First-principles data

crystal, symmetry, system, theory, remark, result
aqueous oxidation of the Si-P bond of SiH2(OH)-PH2 (a cluster model of phosphorus-doped silicon) by peracetic acid, -, "with 3 extra water molecules treated explicitly, 1 mol L⁻¹ etchant, oxidation via a multistep mechanism", LC-ωPBE-D3(BJ)/SMD//B3LYP-D4, "this method missed its lab check; the change with temperature is unreliable; B3LYP-D4 and ωB97M-V disagree, so the saddle may be misplaced", log10(k_Eyring/s⁻¹) per bond at 80 °C with 1 mol/L etchant -4.8
InGaZnO4, P2/m, "Li on Zn's site next to Zn on Ga's site, with its cations ordered, in its lowest form at each charge", DFT-r2SCAN, the supercell may bias an open shell's anisotropy; not checked against measurements, "strain derivative of the defect formation energy, dE_f/dε, for biaxial tension in the (001) plane, q = -1, EF at the VBM -35 meV/%; strain derivative of the defect formation energy under uniaxial tension along [100], charge state -1, Fermi level at the VBM -4 meV/%"
adsorbed HCOOH on clean anatase-TiO2(101), -, "not dissociated, surface concentration 0.86E14 cm-2", r²SCAN+rVV10, -, adsorption-induced deformation energy of the surface 0.36 eV; E_def(adsorbate) 0.20 eV; interaction energy of adsorbate and substrate frozen in their adsorbed geometries -1.83 eV; non-local dispersion part of the adsorption energy -0.20 eV; ΔZPE of adsorption 0.03 eV; largest harmonic wavenumber of the adsorbed species 3065 cm⁻¹
gas-phase dissociative ionization e⁻ + Si(NH2)(NMe2) → Si(NMe2) + NH2⁺ + 2 e⁻, -, -, B2GP-PLYP-D3(BJ)//ωB97X-D3(BJ), not checked against measurements, thermochemical threshold at 0 K 15.22 eV